Simulation summary

Task: estimate the r²SCAN result for Mo12Co3Ir in Fm-3.
Answer: density of states within about 0.4 eV of the Fermi level 0.874 states/eV per atom, spin polarisation near the Fermi level -19.92 %, largest spin moment on one atom 1.751 μB and energy of mixing from Mo3Ir and Mo3Co in the Pm-3n structure -6.091 meV/atom

Q: What does DD-r2SCANH give for a neutral vacant tin site (site 1 of 2) in Sn₃HfO₈ in Immm (24 atoms per supercell)?
A: The theoretical gap between filled and empty levels is 1.038 eV, the net spin moment of the cell is 4 μB and the largest spin moment on one atom is 0.722 μB.

Task: estimate the HSE06 result for Si₄Se₃S in C2 (remark: doubtful: it includes the strain energy of another functional's geometry).
Answer: energy of mixing from SiS and SiSe in the C2/m structure 0.211 meV/atom

Q: What does AM05 give for AgK₂Rb₃Sb₂ in R3̄m?
A: The theoretical band gap is 0.74 eV.